First-principles data

In<sub>3</sub>Al<sub>3</sub>AsP<sub>5</sub> in Cm / PET-OMAD-S (machine-learned potential) / longitudinal speed of sound in a polycrystal: 5.438 km/s / transverse speed of sound in a polycrystal: 2.935 km/s / elastic Debye temperature: 342.0 K
AlIn<sub>2</sub>Ga<sub>3</sub>Sb<sub>6</sub> in P31m / PET-OMAD-S (machine-learned potential) / longitudinal speed of sound in a polycrystal: 3.723 km/s / transverse speed of sound in a polycrystal: 2.042 km/s / elastic Debye temperature: 216.7 K
Ga<sub>2</sub>Al<sub>3</sub>P<sub>2</sub>As<sub>3</sub> in Cm / PBEsol / longitudinal speed of sound in a polycrystal: 5.907 km/s / transverse speed of sound in a polycrystal: 3.363 km/s / elastic Debye temperature: 398.6 K
cubic strontium stannate in Pm-3m / r²SCAN / longitudinal speed of sound in a polycrystal: 6.937 km/s / transverse speed of sound in a polycrystal: 4.026 km/s / elastic Debye temperature: 559.4 K
AlGa3PSb3 in Pm / PET-OMAD-S (machine-learned potential) / longitudinal speed of sound in a polycrystal: 4.308 km/s / transverse speed of sound in a polycrystal: 2.391 km/s / elastic Debye temperature: 266.4 K
In2Al8P5Sb2As3 in Cm / MACE-MPA-0 (machine-learned potential) / longitudinal speed of sound in a polycrystal: 5.626 km/s / transverse speed of sound in a polycrystal: 2.955 km/s / elastic Debye temperature: 341.1 K
Ga<sub>3</sub>PAsSb in Imm2 / LDA / longitudinal speed of sound in a polycrystal: 4.935 km/s / transverse speed of sound in a polycrystal: 2.848 km/s / elastic Debye temperature: 330.9 K
Li2CuMoWO8 in P1 / PBE / longitudinal speed of sound in a polycrystal: 4.797 km/s / transverse speed of sound in a polycrystal: 2.801 km/s / elastic Debye temperature: 412.3 K